Simulation summary

Within r2SCAN+rVV10, neutral antisite tin on the rhodium sublattice (10-fold site) in Rh5Sn7 in I4mm (36-atom cell) is found to have a density of electronic states g(E) within roughly 0.4 eV on either side of the Fermi level of 0.331 states/eV per atom. Within GGA-PBEsol, the MnCo4(101) surface in I4/m (8.7 Å film) is found to have a γ_surf of 3.39 J/m2. Within GW (G0W0 from PBEsol), AlBN2 in P3m1 is found to have a calculated bandgap of 5.63 eV. A neutral Se vacancy in HfZr2S4Se2 in P-3m1 (63-atom cell) was studied in LDA (remark: doubtful: the moment doesn't fit the electron count, so bands are partly filled on this k-mesh), where its calculated widest gap in the density of states around EF equals 0.460 eV and its calculated energy gap between occupied and unoccupied states equals 0.000 eV. La5AgIn4 in P4/mmm was studied in r2SCAN+SOC (remark: doubtful: it includes the strain energy of another functional's geometry), where its E_f equals -0.57 eV per atom. Br substituting for Se (site 2 of 5) in Hf5S3Se5Te2 in P3m1 (1 in 15) was studied in optB88-vdW, where its density of electronic states g(E) within roughly 0.4 eV on either side of the Fermi level equals 0.237 states/eV per atom. Within rVV10, the neutral tungsten vacancy (site 1 of 3) in NbW3S3Se5 in Cm (24-atom cell) (remark: doubtful: the cell, or its vacuum, may be too small for this result) is found to have a density of electronic states g(E) within roughly 0.4 eV on either side of the Fermi level of 0.487 states/eV per atom. PdNiAu6 in I4/mmm was studied in r²SCAN, where its E_f equals 0.01 eV per atom.